{"formula": "RuAg2", "sg": "Fm-3m", "xc": "PBE", "energy of formation [eV/atom]": 1.04}
{"formula": "K2NaTaNb2O9", "sg": "Pm, #6", "xc": "revTPSS", "remark": "doubtful: it includes the strain energy of another functional's geometry", "energy of formation [eV/atom]": -2.44}